## monoclinic HfO2 [P21/c], S on O's site next to Ti on Hf's site, charge 0, on the O site with 4 Hf at 2.14 to 2.25 Å, atom: Ti with 5 O at 1.82 to 2.48 Å and 1 S at 2.29 Å, part of the defect
r²SCAN results
ground-state q_Bader(Ti): 2.21 e

## pristine anatase TiO₂(101), surface Ti atom (bonded to 5 O, and to F of the adsorbate; 0.9 Å below the adsorbate-free surface's top heavy atom) beside intact adsorbed octafluorocyclobutane, adsorbed at an areal density of 0.86/nm²
r²SCAN on r²SCAN+rVV10 geometries results
Bader atomic charge q(Ti) in the electronic ground state: 2.27 e
Bader charge on Ti in the core-hole state, including the charge of the hole: 2.08 e